First-principles data

low-density amorphous InGaZnO4 (4.75 g/cm³), Ga atom (with a share of the trapped electrons; neighbours O at 1.89, 1.93 and 1.94 Å; nearest metal Zn at 2.82 Å; 1.9 Å from the defect) at an O vacancy (charge 0; the missing O was bonded to 2 In, 1 Ga and 1 Zn; nearest metals Zn at 1.8 Å, Ga at 1.9 Å, In at 2.6 Å, In at 2.6 Å and Ga at 3.3 Å) / LAK ΔSCF on r2SCAN geometries (remark: not checked against measurements; a learned potential made the glass) / Ga 2p XPS binding energy shift vs. the mean over Ga atoms in the defect-free film: -0.92 eV